First-principles data

r²SCAN gives alpha-osmium tetraphosphide (010) (14.0 Å thick layer) a conduction band minimum below the vacuum level of 5.0 eV. LDA predicts that ordered In0.25Al0.75As (11-20) (space group P3m1) (4.1 Å thick layer) has a conduction band minimum below the vacuum level of 3.7 eV. GGA-PBEsol predicts that RuSeTe (001) (space group P213) (12.3 Å thick layer) has a conduction band minimum below the vacuum level of 4.5 eV. AM05 gives the (010) surface of InAl2As3 (space group Cc) (12.3 Å film) a conduction band minimum below the vacuum level of 3.9 eV. HSE gives the (100) surface of FrRb4H5 (space group Immm) (8.5 Å film) a conduction band minimum below the vacuum level of 0.7 eV. GGA-PBEsol gives beta-lanthanum disulfide (100) (4.0 Å thick layer) a conduction band minimum below the vacuum level of 3.6 eV. r2SCAN+D4 predicts that Ba2BiSbO6 (010) (space group C2/m) (6.0 Å thick layer) has a conduction band minimum below the vacuum level of 2.5 eV. r²SCAN gives CsYbS2 (11-20) (space group R-3m) (7.9 Å thick layer) (remark: 4f levels left out) a conduction band minimum below the vacuum level of 1.5 eV. GGA-PBEsol gives niobium nitride (110) (space group I41md) (6.1 Å thick layer) a conduction band minimum below the vacuum level of 2.9 eV. optPBE-vdW predicts that a (010)-oriented slab of TlCdSb (thickness ≈ 10 Å) has a conduction band minimum below the vacuum level of 4.0 eV. LDA gives a 2D sheet of yttrium iodide a conduction band minimum below the vacuum level of 4.1 eV. r²SCAN predicts that InSiO3 (11-20) (space group P-31m) (7.1 Å thick layer) has a conduction band minimum below the vacuum level of 4.5 eV.